formula	system	functional	remark	result
clean AlN(10-10)	surface Al atom (bonded to 3 N, and to C of the adsorbate; 0.1 Å above the adsorbate-free surface's top heavy atom) beside reacted AlEt3 (split into C4H10Al (on Al and N) and C2H5 (on Al)), adsorbed at a surface density of 1.08 × 10¹⁴ per cm²	r2SCAN ΔSCF on r2SCAN+rVV10 geometries	its lab check passed, but had no case like this; its calibration, in a metal, may not carry over; other products may be lower	BE(Al 2p3/2) relative to E_vac of the surface prior to adsorption (single-line experimental calibration) 77.51 eV
OH-terminated amorphous Al2O3 (7.2 OH nm⁻²)	surface Al atom (bonded to 4 O, and to O of the adsorbate; 1.1 Å below the adsorbate-free surface's top heavy atom) beside intact adsorbed Hf(MeCp)2Me(OMe), adsorbed at a surface density of 0.45 × 10¹⁴ per cm²	HSE06 ΔSCF on r2SCAN+rVV10 geometries	its lab check passed, but had no case like this; one small patch, and a learned potential made the glass; the surface is metastable, as it has a lower form; its calibration, in a metal, may not carry over; a bond of the surface opens	BE(Al 2p3/2) relative to E_vac of the surface prior to adsorption (single-line experimental calibration) 79.45 eV
clean Al(111)	surface Al atom (bonded to 4 Al, and to C of the adsorbate; 0.4 Å above the adsorbate-free surface's top heavy atom; one of 2 alike) beside the adsorbed product of the step Et* → CH2=CH2* + H* (earlier: Et is adsorbed alone), adsorbed at a surface density of 0.91 × 10¹⁴ per cm²	RPBE ΔSCF on r2SCAN+rVV10 geometries	its lab check passed, but had no case like this; the product may have lower forms	binding energy of the Al 2p3/2 photoemission line (zero at the Fermi level, calibrated using one measured line) 72.66 eV; ΔBE(Al 2p3/2) vs. the substrate peak 0.02 eV